First-principles data

Crystal & Symmetry & Method & Average distance between S and its 4 nearest neighbours [Å] \\
\hline
Sc8Te5S3Se2 & P1 & r²SCAN & 2.654 \\
orthorhombic ordered MgSe$_{0.5}$S$_{0.5}$ & Fmm2 & HSE06 & 2.457 \\